GaP, germanium dopant on a phosphorus site, charge 0, spin 1/2, about C1 symmetry, nucleus: Ga with 3 P at 2.36 to 2.37 Å and 1 Ge at 2.38 Å, 2.38 Å from the atom with the most spin by HSE06 (remark: sensitive to the k-mesh) -> atomic spin population (Voronoi partitioning) 0.001 electrons, l = 0 projected spin population in the atom's PAW sphere -0.003 electrons, Np↑ − Np↓ in the atom's PAW sphere -0.005 electrons, d-projected spin magnetization within the atom's PAW sphere 0.007 electrons
amorphous oxide of Ga and Zn in the atomic ratio 2:1, O atom (bonded to 3 Ga at 1.89 to 1.91 Å), defect-free, quenched sample 4 by r2SCAN with semicore states (remark: such values missed their lab check; a learned potential made the glass) -> ¹⁷O quadrupole coupling constant (C_Q) 4.89 MHz
amorphous 1:3:2 indium-gallium-zinc oxide, metal with a share of the trapped electrons at an O vacancy holding one H (charge -1; with two electrons trapped on metals) by LAK ΔSCF on r2SCAN geometries (remark: not checked against measurements; a learned potential made the glass; some sites may ionize in a larger cell; some sites include a lasting rearrangement of the glass; most sites are probably less stable than at charge +1) -> 1σ spread of the In 3d core-level binding-energy shift over 13 sites where that atom is In 0.27 eV, 1σ spread of the Zn 2p core-level binding-energy shift over 11 sites where that atom is Zn 0.45 eV
alpha-Al2O3, gold at an interstitial site, in its lowest form at each charge by r²SCAN (remark: not checked against measurements) -> lowest principal value of the elastic dipole tensor for q = +1, EF = E_VBM (positive = expansive) 29.5 eV, median eigenvalue of Pij for q = +1 and EF = Ev (positive = lattice expansion) 34.0 eV, highest elastic dipole principal value for the defect with charge +1, Fermi level at the top of the valence band (expansion positive) 52.1 eV
reaction CO* → C* + O* on Al/Co-terminated CoAl(110) precovered with 6.6 AlCl per nm², 0.91 nm² cell by harmonic transition-state theory on optB88-vdW//rev-vdW-DF2 (remark: the same calculation in rev-vdW-DF2 missed its lab check on clean surfaces' barriers; any barrier to entering the layer is left out) -> decadic logarithm of the reactive sticking coefficient at 300 °C in the absence of blocking by the layer -4.2
gas-phase conversion of SiH3N(CH3)2 to PH2SiH3 via protonolysis by PH3 with release of HN(CH3)2 by ωB97M-V//ωB97X-D3(BJ) (remark: this method missed its lab check on activation energies) -> H(TS) − H(separated reactants) at 298 K on the singlet (S = 0) surface 131.1 kJ mol⁻¹
the transition state in the aqueous cleavage of the Zr-O bond of ZrF3-OSi(OH)3 (a cluster model of a silicate of Zr) by water, 3 further explicit waters, in pure water, hydrolysis; at this point: Zr-O breaks by B3LYP-D4/C-PCM -> Zr–O distance to the leaving group 2.827 angstrom, imaginary frequency (absolute value) 84 cm^-1
amorphous 1:1:2 indium-gallium-zinc oxide, metal atom (of those within 4 Å) whose 1s level changes most at an O vacancy (charge +2) by HSE06 on r2SCAN geometries (remark: such values missed their lab check; a learned potential made the glass; some sites include a lasting rearrangement of the glass) -> average magnitude of C_Q(⁶⁷Zn) over 22 such Zn sites 49.0 MHz, minimum magnitude of the ⁶⁷Zn quadrupolar coupling constant C_Q over 22 sites where that atom is Zn 16.0 MHz, ⁶⁷Zn NMR quadrupolar coupling magnitude abs(C_Q), highest of 22 Zn sites 61.9 MHz, standard deviation (1σ) of the magnitude of the ⁶⁷Zn quadrupolar coupling constant C_Q over 22 Zn sites 10.6 MHz, ⁶⁷Zn NQCC magnitude abs(C_Q), averaged over the 18 sites where it is bonded to 3 O 53.0 MHz, ⁶⁷Zn NQCC magnitude abs(C_Q), averaged over the 3 sites where it is bonded to 4 O 35.7 MHz
the reaction HCOOH* → COOH* + H* on Mo(321) precovered with 5.4 I per nm², 1.11 nm² cell by r2SCAN+rVV10//rev-vdW-DF2 (remark: the same calculation in rev-vdW-DF2 missed its lab check on clean surfaces' barriers; the layer rearranges into a higher form than its reference, and a lower one may exist; no saddle, as the path falls straight to the products) -> activation energy along the proposed path, from the adsorbed reactant 0.33 eV, E_max(proposed path) − E(separately adsorbed products) 0.94 eV
a-Si:H with 10 at.% H (H12Si108 model), reaction Si-H + NH3 → Si-NH2 + H2 of one molecule with one Si-H bond, at one 1.51 Å bond picked for a low product, with the attacked Si bonded to 1 H and 3 Si, and the leaving H to 1 Si by r2SCAN+rVV10 (remark: barely checked against measurements; a learned potential made the glass; probably about 0.2 eV too low, to judge by coupled cluster on molecules; the highest of 2 saddles) -> activation energy Ea from the lowest-energy pre-reaction state at the bond 0.78 eV
Ge(100)-(2×1) with every dimer capped by one OH and one H, the OH groups aligned on one side of the row, O atom (bonded to 2 Ge of the surface) of reacted O3 (split into O (on Ge) and O2 (on Ge)), coverage 0.78 per nm² by r2SCAN+rVV10 (remark: other products may be lower) -> minimum O–Ge bond distance to the substrate 1.75 angstrom, longest O–Ge bond length to the surface 1.80 angstrom, perpendicular height above the outermost heavy atom of the adsorbate-free substrate -1.5 angstrom
Pt(111)/w-AlN(0001)/Pt(111) capacitor in short circuit, 8 cation planes thick, fcc Pt strained to fit the film, abrupt single-domain model, with 1/3 N removed for each outermost cation at its top interface, polarized away from the top interface by r2SCAN+rVV10 (remark: not checked against measurements; an electrode reconstructed) -> out-of-plane polarization at the film center normalized to the bulk value 101 %
C on O's site with added H near the interface of amorphous HfO2 on amorphous InGaZnO4, 3.1 Å into the amorphous InGaZnO4 from interface 1 by HSE06 (remark: one site in one model; the passivant doesn't stay bonded at the defect; its depth differs with its charge; this method missed its lab check) -> isotropic C-13 hyperfine coupling of the atom with the most spin at charge state +6 493.4 MHz
Ni at the coincidence interface between Mo(110) and bilayer graphene, one solute atom per 1.12 nm², matched at 16:22 surface cells, rotated by 6.2°, graphene strained by -0.1% and -2.6% by rev-vdW-DF2 (remark: the same calculation in r2SCAN missed its lab check; an idealized interface, with no sites tried inside the graphene) -> Rice-Wang strengthening potency per solute atom for solute remaining on graphene after fracture (negative for an embrittler) 3.54 eV
aqueous Ti–N bond cleavage by H2O in TiF3-NHTi(OH)3 (oxidized Ti nitride surface cluster), 3 further explicit waters, in pure water, hydrolysis by r2SCAN-D4/SMD//B3LYP-D4 (remark: this method missed its lab check; the metal has fewer neighbors than in many solids, so may react far more easily than its film; the metal may hold too few waters; ωB97M-V's barriers on metals are below measured ones; forms with a further bridge, which can be much lower, were left out) -> ΔG‡ at 25 °C (maximum rise in G from the reactants or any prior minimum) 30.0 kJ mol⁻¹, per-bond log10 TST rate (rate in s⁻¹) in water alone at T = 25 °C 7.5
gas-phase dissociative electron attachment e⁻ + MnCp(CO)(OH2) → MnCp(CO)⁻ + H2O by B2GP-PLYP-D3(BJ)//ωB97X-D3(BJ) (remark: not checked against measurements; a ground state's spin is unsure; spin-contaminated) -> reaction threshold energy from thermochemistry at 0 K -0.17 eV